First-principles data

r2SCAN+D3(BJ) gives Ti3Si4C7 [No. 160] (-2% biaxial strain in the (10-10) plane) a calculated Eg^dir of 1.296 eV.
HSE06 predicts that GaBiSbInO6 [No. 146] (at 2 GPa) has a calculated Eg^dir of 4.364 eV.
PBEsol predicts that Ca2MgO3 [No. 71] has a calculated Eg^dir of 4.255 eV.
r2SCAN predicts that Ba4H4IBr3 [No. 107] has a calculated Eg^dir of 3.483 eV.
HSE06 gives Ca4AsSbO [No. 107] a calculated Eg^dir of 2.054 eV and a hole conductivity effective mass (directional harmonic mean) of 0.317 m_0.
HISS gives chalcopyrite-type ZnSnSb2 (-3% uniaxial strain along [110], other dimensions held) a calculated Eg^dir of 0.878 eV. Experimentally, unstrained ZnSnSb2 (chalcopyrite, I-42d) has a band gap of 0.4 eV.
HSE06 predicts that LiAgPb2Br6 [No. 146] (on the lattice of LiAgPb2Cl6) has a calculated Eg^dir of 4.029 eV.
HSE06 predicts that CsIrSe2 [No. 166] (on the lattice of CsIrS2) has a calculated Eg^dir of 2.166 eV.
HSE06+D3(BJ) predicts that 1T-HfS2 [No. 164] (+4.5% shear strain between [1-100] and [11-20]) has a calculated Eg^dir of 2.609 eV.
rMGGAC gives Mg3BN3 [No. 123] a calculated Eg^dir of 1.036 eV.
mTASK predicts that CuAgCdGeS2Te2 [No. 5] (on the lattice of CuAgCdSiS2Te2) has a calculated Eg^dir of 0.786 eV.
revM06 gives Ga3AlPAs3 [No. 25] (+0.5% biaxial strain in the (001) plane) a calculated Eg^dir of 3.249 eV.
HSE06 predicts that CdHgS2 [Pmn21] has a calculated Eg^dir of 1.209 eV.
HSE06 predicts that InAl2P3 [I-4m2] has a calculated Eg^dir of 2.545 eV.
r2SCAN predicts that Fr2AsCl5 [No. 107] (-0.75% biaxial strain in the (001) plane) has a calculated Eg^dir of 3.659 eV.
HISS gives CSe2 [Cmce] a calculated Eg^dir of 3.503 eV.
DSH predicts that ZnZrO3 [No. 148] has a calculated Eg^dir of 6.726 eV.
MS0 gives GaAlPSb [Pmm2] (+2% biaxial strain in the (010) plane) (remark: doubtful: the gap is so narrow that the bands may be crossed or inverted) a calculated Eg^dir of 0.305 eV.
PBE0 predicts that ScTaO4 [I41/a] has a calculated Eg^dir of 6.634 eV.
HSE03 predicts that Zn4AsPN6 [No. 8] (+2% biaxial strain in the (010) plane) has a calculated Eg^dir of 3.388 eV.
mBEEF predicts that zinc-blende CdSe [No. 216] (+2% uniaxial strain along [110], other dimensions held) has a calculated Eg^dir of 1.140 eV. In experiments on unstrained CdSe (zincblende, F-43m), the band gap is 1.67 eV.
DD-PBE0 predicts that Rb2TeBr4 [No. 139] (on the lattice of Rb2SeBr4) has a calculated Eg^dir of 4.045 eV.
HSE06 gives Cs2LiTlCl6 [Fm-3m] a calculated Eg^dir of 2.848 eV.
evGW0@r2SCAN gives Cd2Si2P3Bi [C2] a calculated Eg^dir of 1.104 eV.